When C14 Laves phase CsNa2 (P63/mmc) (r2SCAN structure) is calculated with r²SCAN, the average Fermi velocity is 5.62 ×10⁵ m/s. When Zn-site vanadium in ZnO (defects of charge +3, no scattering by free electrons or holes, mean over crystal directions) is calculated with HSE06 (partly with r²SCAN force constants) + T-matrix and Boltzmann transport (remark: the same calculation in r2SCAN missed its lab check on dopants that give free carriers; the defect's scattering is probably a little low), the κ_lat(300 K) at a defect concentration of 1×10¹⁷ cm⁻³ is 54.0 W m-1 K-1, the lattice thermal conductivity at 300 K for a defect concentration of 1 × 10¹⁸ cm⁻³ is 53.1 W m-1 K-1, the phonon thermal conductivity at 300 K and a defect density of 1 × 10¹⁹ cm⁻³ is 46.5 W m-1 K-1, the lattice heat conductivity for 1 × 10²⁰ defects per cubic centimetre at 300 K is 27.7 W m-1 K-1 and the k_L (300 K, defect conc. 1e21 cm⁻³) is 10.9 W m-1 K-1. We ran HSE06-D3(BJ)//r²SCAN+rVV10 on the reaction Hf(NMe2)4 → Hf(NMe2)3* + NMe2* (Hf(NMe2)4 = tetrakis(dimethylamido)hafnium) at a full inhibitor layer of (dimethylamino)trimethylsilane (bound by SiMe3(NMe2) + H* → SiC3H9* + C2H7N; 2.7 per nm²), less one molecule per cell, on amorphous MoO3 with 4.1 × 10¹⁴ OH/cm² (model of Mo native oxide) (1.46 nm² of surface per supercell) (remark: not checked against measurements; from a constrained structure, not a true saddle; one patch of a glass that a learned potential made) and found that its energy of the transition state with respect to the separated reactants is 0.35 eV, its E_TS − E_IS, with the adsorbed state as initial state (IS) is 1.59 eV and its change in transition-state energy on inhibition, inhibited minus uninhibited, most favourable site on each surface is 1.16 eV. We ran r²SCAN on an O atom (neighbours Ga at 1.84 Å (which has 4 O), Ga at 1.85 Å (3 O), Zn at 2.08 Å (4 O); 2.9 Å from the defect) at an O vacancy (charge +1; the missing O was bonded to 2 Ga and 1 Zn; nearest metals Ga at 1.9 Å, Ga at 2.0 Å, Zn at 2.5 Å, Ga at 3.0 Å and Ga at 3.2 Å) in amorphous Ga-Zn-O with Ga:Zn = 5:1 (remark: a learned potential made the glass; this form is never the stable one in HSE06) and found that its site-projected s spin magnetisation (PAW sphere) is 0.009 electrons and its p-orbital spin population in the atom's PAW sphere is 0.098 electrons. We ran harmonic transition-state theory on RPBE//rev-vdW-DF2 on the fragmentation of surface-bound Al(iPr-amd)(C2H5)2 into Al(C2H5)2 and iPr-amd adsorbates on the (110) face of NiAl (Al/Ni-terminated) (iPr-amd: N,N'-diisopropylacetamidinate) (remark: a much lower path may exist; DFT didn't follow the whole path; the reactant is unbound in this method, so this means little) and found that its 200 °C forward rate constant, log10(k/s⁻¹) is -14.2, its 300 °C forward rate constant, log10(k/s⁻¹) is -10.0 and its 400 °C forward rate constant, log10(k/s⁻¹) is -7.1. When the gas-phase reaction Ir(hfac)(CO)2 → Ir(CO)2 + hfac (hfac: hexafluoroacetylacetonate) is calculated with a collision-limit estimate on ωB97M-V//PBE0-D3(BJ) with Lindemann falloff (remark: not checked against measurements; spin-orbit coupling is treated only roughly), the lg(k_upper / s⁻¹) at 300 °C, 100 Pa of N2 is -18.7. We ran RPBE//rev-vdW-DF2 on NHN(a) → N2(a) + H(a) on the Cu(111) facet (remark: the saddle is mainly another motion than the bond's breaking) and found that its intrinsic activation energy of the surface step, from the adsorbed reactant is 0.35 eV. We ran RPBE on rescaled r²SCAN geometries on cleavage along the (111) plane of TiN (Fm-3m) (stepped cut, 5.98 Å × 5.98 Å cell with a cell angle of 60°) (remark: not checked against measurements) and found that its relaxed cleavage energy (sum over both faces, most stable structure found in r2SCAN) is 4.41 J/m². When an isolated pair of neutral Kr and Te atoms (lowest electronic state found, relative to the separate atoms) is calculated with scalar-relativistic MP2 (remark: not checked against measurements), the interatomic potential at 2.6 Å is 1.204 eV, the interatomic potential at 2.8 Å is 0.704 eV, the interatomic potential at 3 Å is 0.354 eV, the interatomic potential at 3.25 Å is 0.134 eV, the interatomic potential at 3.5 Å is 0.037 eV and the interatomic potential at 3.75 Å is -0.004 eV. When Cl solute atom in the Σ7 (321)/[-111] symmetric tilt GB in face-centred cubic Rh (0.81 nm² per solute atom) is calculated with RPBE (remark: only its sign in r2SCAN was checked against measurements), the Rice-Wang change in cleavage work per impurity atom (negative when embrittling), impurity at its minimum-energy site on either cleaved surface is -3.58 eV. We ran HSE on the As–vacancy pair in Si (charge 0, spin 1/2, about Cs symmetry, nucleus: Si with 3 Si at 2.36 to 2.49 Å, 3.66 Å from the atom with the most spin, mean of 2 alike) (remark: the isotropic part lacks core polarization) and found that its weakest principal silicon-29 hyperfine coupling is -25.1 MHz, its intermediate-magnitude principal value of the ²⁹Si hyperfine tensor is -26.7 MHz and its silicon-29 hyperfine interaction along the principal axis of strongest coupling is -31.5 MHz. When an O atom (in C10H10Co2O4; bonded to C; O-C 1.18 Å; one of 2 alike) of reacted dicobalt hexacarbonyl tert-butylacetylene (split into C10H10Co2O4 (on Ir), CO (on Ir and O) and CO2 (with O from the slab, with no bond to the surface)) on (2×2)-O_fcc/Ir(111) at θ_O = 0.25 (surface coverage 0.98 nm⁻²) is calculated with r²SCAN+rVV10 (remark: other products may be lower), the perpendicular height above the outermost heavy atom of the adsorbate-free substrate is 1.6 Å. We ran LAK on r²SCAN geometries on an O atom (bonded to 2 In and 1 Ga at 1.84 to 2.13 Å) in amorphous In-Ga-Zn oxide (In:Ga:Zn = 4:2:3) (defect-free, quenched sample 1) (remark: such values missed their lab check; a learned potential made the glass) and found that its C_Q(¹⁷O) is 4.28 MHz. When Si_N at the (10-10) IDB* inversion domain boundary in GaN (P6_3mc) (q = -1) is calculated with PBEsol on r²SCAN geometries (remark: not checked against measurements), the segregation energy at the site closest to the fault plane (negative = bound) is 0.214 eV and the segregation energy at the lowest-energy site near the fault (negative = bound) is -0.012 eV. When an O atom (bonded to 2 In and 2 Zn; to 2 In and 1 Zn without the defect; 3.69 Å from the defect) at interstitial H (charge +1; as a hydroxyl; nearest metals In at 2.6 Å, In at 2.6 Å, In at 2.7 Å, Ga at 2.8 Å and Ga at 2.8 Å) in amorphous InGaZnO4 with a low mass density of 5.53 g cm⁻³ is calculated with r²SCAN (remark: such values missed their lab check; a learned potential made the glass; includes a lasting rearrangement of the glass), the C_Q(¹⁷O) is -3.59 MHz and the EFG asymmetry parameter η is 0.57. We ran LDA on polar orthorhombic HfO2 with Sn substituting for 12.5% of the cations (zero stress, one Hf28Sn4O64 special quasirandom structure (SQS)) and found that its mean static relative permittivity at constant strain is 20.9, its static dielectric constant along the long a axis at fixed strain is 18.5, its static relative permittivity ε_r along the b axis at constant strain is 22.7 and its static relative permittivity ε_r along the polar c-axis at constant strain is 21.5. We ran harmonic transition-state theory on r²SCAN+rVV10//rev-vdW-DF2 on the reaction CH3CH* → CH2CH* + H* on Al-terminated Al3Ti(110) (remark: the same calculation in rev-vdW-DF2 missed its lab check on barriers) and found that its 200 °C forward rate constant, log10(k/s⁻¹) is 2.2, its 300 °C forward rate constant, log10(k/s⁻¹) is 4.0, its 400 °C forward rate constant, log10(k/s⁻¹) is 5.2 and its log10 of the reverse reaction rate per site in s⁻¹ at unit coverages and 300 °C is 6.9. We ran GGA-PBEsol on randomly distributed O_N substitutional defects in W2N (I4_1/amd) (N-site fraction 36%, overall site fraction 12.0/100) and found that its N(E_F) is 0.56 states/(eV atom). When the gas-phase reaction AsFCl2 → AsCl2 + F is calculated with CCSD(T)//PBE0-D3(BJ), the bond dissociation enthalpy, ΔH_298 is 431.9 kJ/mol. We ran r²SCAN on antipolar orthorhombic (Pbca) HfO2 with Mg on 3.12% of the cation sites and compensating vacancies on 1.56% of the O sites (clamped to the polar phase's (001) plane at -2% biaxial strain, in its own lowest orientation, one quasi-random Hf31MgO63 cell) (remark: not checked against measurements) and found that its min(a_pc, b_pc, c_pc) is 4.927 Å, its intermediate pseudocubic lattice constant is 5.134 Å and its longest pseudocubic axis is 5.234 Å. When an ordered monolayer of the alkene C14H28 (Ge-H* + R-CH=CH2 → Ge-CH2CH2R*, R = dodecyl) on (2×1)-reconstructed Ge(100) surface with each dimer atom capped by a single H (3.13 molecules/nm², 1 per cell) is calculated with BEEF-vdW on rev-vdW-DF2 geometries (remark: not checked against measurements), the grafting energy per molecule from the vapour onto the ungrafted surface (favourable when negative) is -1.85 eV. We ran r²SCAN with HSE06 band edges on Si-site As in zircon-type ZrSiO4 (each chemical potential set to the energy per atom of the pure element) (remark: not checked against measurements) and found that its defect formation energy E^f for a mid-gap Fermi level is 5.77 eV and its favoured charge state with the Fermi energy at the middle of the band gap is 1 e. We ran PBE0-D3(BJ)//ωB97X-D3(BJ) on the gas-phase dissociative ionization e⁻ + AsCl2(NHtBu) → AsCl(NHtBu)⁺ + Cl + 2 e⁻ (remark: not checked against measurements) and found that its thermodynamic threshold (T = 0 K) is 10.09 eV. We ran r²SCAN-D4//ωB97X-D3(BJ) on the gas-phase dissociative ionization e⁻ + MoF5 → MoF4⁺ + F + 2 e⁻ (remark: not checked against measurements) and found that its thermodynamic threshold (T = 0 K) is 13.54 eV. When Pca2₁ HfO2 with 12.5% Sc on cation sites, compensated by vacancies on 3.12% of O sites ((001) thin film under +2% epitaxial strain, equal biaxial, one Hf28Sc4O62 SQS supercell, single-domain, Cartesian 1 along the longest lattice vector of the polar cell, 3 along +P with fluorite as the zero of polarization) is calculated with LDA (remark: not checked against measurements), the elastic stiffness coefficient c44 (Voigt notation) is 79 GPa, the elastic stiffness coefficient c55 (Voigt notation) is 71 GPa and the elastic stiffness coefficient c66 (Voigt notation) is 101 GPa. We ran r²SCAN ΔSCF on r²SCAN+rVV10 geometries on a surface Hf atom (bonded to 7 O; 2.6 Å below the adsorbate-free surface's top heavy atom) beside intact adsorbed Hf(NMe2)4 on am-HfO2 with a surface OH concentration of 6.7 per nm² (surface coverage 0.84 nm⁻²) (remark: its lab check passed, but had no case like this; one small patch, and a learned potential made the glass; at best metastable, as a reacted form is lower; a bond of the surface opens; less sure for a transition metal in a compound) and found that its binding energy offset of the hafnium 4f7/2 photoemission peak from the substrate's own peak is 0.57 eV, its Hf 4f7/2 initial-state shift vs. the substrate line is 0.44 eV and its Hf 4f7/2 final-state shift vs. the substrate line is 0.13 eV. We ran PBEsol on rescaled r²SCAN geometries on an isolated [110] wire in vacuum, 0.95 nm in diameter, of Al3Sc (Pm-3m) (24 atoms per unit cell, composition Al18Sc6, T = 300 K, transport along the wire axis) (remark: not checked against measurements) and found that its ballistic Landauer conductance is 5.41 G₀, its Sharvin conductance per unit cross section G_Sh/A is 0.595 ×10¹⁵ S/m², its ratio of ballistic conductance per cross-sectional area to that of the bulk is 1.03 and its σ/σ_bulk (same constant τ) is 0.606. We ran scalar-relativistic ωB97M-V on the Mo + W system (two neutral atoms in free space) (pair energy minus the sum of the isolated-atom energies, lowest state found) (remark: not checked against measurements) and found that its interatomic potential at 0.35 Å is 10392.3 eV, its interatomic potential at 0.4 Å is 7121.1 eV, its interatomic potential at 0.45 Å is 4979.1 eV, its interatomic potential at 0.5 Å is 3501.6 eV, its interatomic potential at 0.6 Å is 1850.9 eV and its interatomic potential at 0.7 Å is 1054.1 eV. When substitutional Hf at the Ni site 3.8 Å below the Si-terminated NiSi2(111) surface is calculated with rev-vdW-DF2 (remark: this method missed its lab check on pure metals; a whole plane shifted sideways, so it may depend on the slab's size; metastable, as a structure with a displaced host atom lies lower), the substitution energy of Hf for Ni relative to solid Hf and ferromagnetic bulk Ni is 2.65 eV. We ran a collision-limit estimate on ωB97M(2)//PBE0-D3(BJ) on the gas-phase reaction Fe(acnac)2 → Fe(acnac) + acnac (acnac: 4-methylamino-3-penten-2-onato) (remark: not checked against measurements; a ground state's spin is unsure) and found that its log10 of the upper limit to the high-pressure-limit rate constant (s⁻¹) at 200 °C is -29.5, its log10 of the upper limit to the high-pressure-limit rate constant (s⁻¹) at 300 °C is -20.7 and its log10 of the upper limit to the high-pressure-limit rate constant (s⁻¹) at 400 °C is -14.6. We ran PBEsol + Kubo-Greenwood on randomly distributed Ca_Al substitutional defects in Al2Ca (Fd-3m) (concentration 9% on the aluminum sublattice, 5.9 per 100 sites overall, frozen ions, orientationally averaged) (remark: not checked against measurements) and found that its residual (zero-temperature) resistivity is 70.1 μΩ·cm and its ρ_res/c (c = defect concentration) is 12 μΩ cm per % of sites. When the reaction O-Sn(NMe2)3* + O3 → O-Sn(NMe2)2(NMeCH2-OOOH)* (oxidant's insertion; following O-H* + Sn(NMe2)4 → O-Sn(NMe2)3* + HNMe2; the grafted Sn is bonded to one O of the surface) on α-cristobalite SiO2(101) surface with a single-silanol density of 4.9 nm⁻² (slab model with a 1.63 nm² lateral cell) is calculated with HSE06-D3(BJ)//r²SCAN+rVV10 (remark: not checked against measurements; an electron probably moves on adsorption; the surface has already gained unpaired spins), the adsorption energy of the reactant before it reacts (negative values mean binding) is -0.85 eV.